First-principles data

rhombohedral Li9B10C10 in #166 by r²SCAN+D4 -> energy barrier for interlayer sliding 1.91 meV/Å², sliding energy barrier (higher value if there are two interlayer gaps) 1.91 meV/Å²
trigonal GeSbTe2I in #150 by r²SCAN+rVV10 -> energy barrier for interlayer sliding 0.76 meV/Å², sliding energy barrier (higher value if there are two interlayer gaps) 0.86 meV/Å²
Pr3P2 in R-3m by r²SCAN+rVV10 -> energy barrier for interlayer sliding 7.62 meV/Å², sliding energy barrier (higher value if there are two interlayer gaps) 7.62 meV/Å²
trigonal Ba2N in #164 by r²SCAN+rVV10 -> energy barrier for interlayer sliding 0.14 meV/Å², sliding energy barrier (higher value if there are two interlayer gaps) 0.16 meV/Å²